DFT results

1. 3C-SiC (F-43m, #216), P incorporated on the Si sublattice neighboring the Si vacancy (PSi–VSi), 3C stacking, Q = 0 e, electron spin 3/2, symmetry ≈ Cs: r²SCAN on HSE06 geometries (remark: such values missed their lab check; not corrected for spin contamination; values under 150 MHz may be the supercell's) zero-field splitting D (spin-spin part only) 614 MHz, size of the zero-field splitting E (spin-spin part only) 9 MHz